TiV6O8F6 (space group C2/m) by r2SCAN meta-GGA => average volume per atom 12 Å³/atom
Sr2YN2 (space group P-3m1) by r2SCAN meta-GGA => magnetization M 0.0 μ_B/atom
TiV2O6 (space group Amm2) by r2SCAN+U (remark: without LO-TO splitting) => top zone-centre optical mode 822 cm^-1
RhB (space group F-43m) by r2SCAN+rVV10 => ΔHf 0.0 eV atom⁻¹